DFT results

zinc-blende ZnS (space group F-43m), Ag migration by the interstitial mechanism, path: the lowest for long-range travel, charge +1 | DFT-HSE06 (remark: a rival form or path lies close; an unconfirmed saddle; not checked against measurements) | activation volume for migration (positive when the barrier increases with pressure) 4.6 Å^3 | slope of migration energy vs. tensile biaxial strain in the (001) plane -18 meV/% | minimum strain derivative of the migration barrier over orientations, uniaxial stress along [110] (tensile strain positive) -23 meV/% | largest (most positive) strain coefficient of the migration energy among orientations, under uniaxial tension along [110] 5 meV/%
aluminum arsenide (AlAs), interstitial In diffusion, path: the lowest for long-range travel, charge +3 | DFT-r2SCAN (remark: a rival form or path lies close; not checked against measurements) | activation volume for migration (positive when the barrier increases with pressure) -1.8 Å^3 | dE_m/dε for in-plane biaxial strain, (001) plane (ε > 0 in tension, min. over orientations) 6 meV/% | maximum ∂E_m/∂ε_biax over orientations, (001) plane, tensile strain positive 15 meV/% | minimum strain derivative of the migration barrier over orientations, uniaxial stress along [110] (tensile strain positive) -28 meV/% | largest (most positive) strain coefficient of the migration energy among orientations, under uniaxial tension along [110] 43 meV/%
wurtzite BeO (space group P63mc), F migration by the interstitial mechanism, path: the lowest for long-range travel, charge +1 | DFT-r2SCAN (remark: a rival form or path lies close; not checked against measurements) | activation volume for migration (positive when the barrier increases with pressure) -0.4 Å^3 | slope of migration energy vs. tensile biaxial strain in the (001) plane 81 meV/% | minimum strain derivative of the migration barrier over orientations, uniaxial stress along [100] (tensile strain positive) -8 meV/% | largest (most positive) strain coefficient of the migration energy among orientations, under uniaxial tension along [100] 108 meV/%
zinc-blende InP (space group F-43m), Be migration by the interstitial mechanism, path: the lowest for long-range travel, charge +2 | DFT-HSE06 (remark: a rival form or path lies close; the same calculation in r2SCAN missed its lab check) | activation volume for migration (positive when the barrier increases with pressure) -2.1 Å^3 | dE_m/dε for in-plane biaxial strain, (001) plane (ε > 0 in tension, min. over orientations) 6 meV/% | maximum ∂E_m/∂ε_biax over orientations, (001) plane, tensile strain positive 12 meV/% | minimum strain derivative of the migration barrier over orientations, uniaxial stress along [110] (tensile strain positive) -24 meV/% | largest (most positive) strain coefficient of the migration energy among orientations, under uniaxial tension along [110] 37 meV/%
tantalum (Ta) (space group Im-3m, No. 229), Va_Ta-mediated Zn_Ta diffusion, path: the lowest for long-range travel | DFT-PBEsol (remark: a rival form or path lies close; this method missed its lab check) | activation volume for migration (positive when the barrier increases with pressure) 0.4 Å^3 | dE_m/dε for in-plane biaxial strain, (110) plane (ε > 0 in tension, min. over orientations) -49 meV/% | maximum ∂E_m/∂ε_biax over orientations, (110) plane, tensile strain positive 38 meV/% | slope of the hopping barrier versus tensile strain for uniaxial loading along [100] -1 meV/%
zircon-type ZrSiO4, interstitial Cl diffusion, path: the lowest for long-range travel along one line, charge +1 | DFT-PBEsol (remark: a rival form or path lies close; not checked against measurements) | activation volume for migration (positive when the barrier increases with pressure) 3.3 Å^3 | slope of migration energy vs. tensile biaxial strain in the (001) plane -112 meV/% | minimum strain derivative of the migration barrier over orientations, uniaxial stress along [100] (tensile strain positive) -168 meV/% | largest (most positive) strain coefficient of the migration energy among orientations, under uniaxial tension along [100] 62 meV/%
cubic yttria (space group Ia-3, No. 206), Va_O-mediated N_O diffusion, path: the lowest for long-range travel, charge -1 | DFT-PBEsol (remark: a rival form or path lies close; not checked against measurements) | activation volume for migration (positive when the barrier increases with pressure) 1.9 Å^3 | dE_m/dε for in-plane biaxial strain, (001) plane (ε > 0 in tension, min. over orientations) -53 meV/% | maximum ∂E_m/∂ε_biax over orientations, (001) plane, tensile strain positive 29 meV/% | minimum strain derivative of the migration barrier over orientations, uniaxial stress along [110] (tensile strain positive) -42 meV/% | largest (most positive) strain coefficient of the migration energy among orientations, under uniaxial tension along [110] 26 meV/%
Si2N2O (space group Cmc21), Ni migration by the interstitial mechanism, path: the lowest for long-range travel along one line, charge 0 | DD-r²SCAN (remark: a rival form or path lies close; not checked against measurements) | activation volume for migration (positive when the barrier increases with pressure) 2.8 Å^3 | slope of migration energy vs. tensile biaxial strain in the (001) plane -31 meV/% | slope of the hopping barrier versus tensile strain for uniaxial loading along [100] -1 meV/%